Task: estimate the r²SCAN result for MgReO3 [R-3].
Answer: energy of formation -2.07 eV per atom

Task: estimate the GGA-PBE result for WOsGe [F-43m].
Answer: energy of formation 0.06 eV per atom

Q: What does r²SCAN+rVV10 give for Mn2SbF [P4/mmm]?
A: The energy of formation is -1.03 eV per atom.

Task: estimate the r²SCAN+U result for CrWI2Cl4 [P-1].
Answer: energy of formation -0.93 eV per atom

Q: What does rev-vdW-DF2 give for LuThTeBr5 [Pm]?
A: The energy of formation is -1.62 eV per atom.

Q: What does r²SCAN give for TlTcCl4 [C2/m]?
A: The energy of formation is -1.02 eV per atom.

Task: estimate the r²SCAN result for LuAuPb [Pnma] (ISPIN = 1).
Answer: energy of formation -0.49 eV per atom

Q: What does r²SCAN give for sodium tetrahydridogallate [Cmcm]?
A: The energy of formation is -0.17 eV per atom.